Computed values

AlGa3BSb5 (R3m, no. 160) | r²SCAN | enthalpy of formation -0.02 eV/atom
Sn3Au4GeAs4 (P1, no. 1) | PBEsol | enthalpy of formation -0.07 eV/atom
Ta2AlScO8 (Cmmm, no. 65) | rSCAN (remark: doubtful: it includes the strain energy of another functional's geometry) | enthalpy of formation -3.30 eV/atom
Pb5Te3SSe (Cm, no. 8) | optB88-vdW (remark: doubtful: it includes the strain energy of another functional's geometry) | enthalpy of formation -0.50 eV/atom
InSr2KBr6 (R3, no. 146) | LDA (remark: doubtful: it includes the strain energy of another functional's geometry) | enthalpy of formation -1.97 eV/atom
AlGaSrTe2S2 (Pnc2, no. 30) | r²SCAN | enthalpy of formation -1.20 eV/atom
InMo3 (Cmmm, no. 65) | HSE06 (remark: doubtful: it includes the strain energy of another functional's geometry) | enthalpy of formation 0.25 eV/atom
ZnHgCd2S4 (R3m, no. 160) | HSE06 (remark: doubtful: it includes the strain energy of another functional's geometry) | enthalpy of formation -0.64 eV/atom